Computed values

formula  symmetry  case  method  remark  cleavage energy [J/m²]
LaGeI  P-3m1  sheet, 2 layers  r²SCAN+D3(BJ)-ATM+SOC  doubtful  0.15